Computed values

Crystal & System & Theory & Remark & Quadrupole coupling eQVzz/h of ²⁷Al [MHz] & Field-gradient asymmetry η & Net spin on the atom (in its Voronoi cell) [electrons] & Net s spin on the atom (in its PAW sphere) [electrons] & Net p spin on the atom (in its PAW sphere) [electrons] & Net d spin on the atom (in its PAW sphere) [electrons] \\
\hline
wurtzite AlN & aluminum vacancy defect paired with nitrogen-site sulfur, charge +1, spin 3/2, about Cs symmetry, nucleus: Al with 4 N at 1.88 to 1.90 Å, 1.9 Å from the atom with the most spin, mean of 2 alike & HSE & the ground state is unsure & 4.55 & 0.12 & 0.003 & -0.003 & -0.004 & 0.004 \\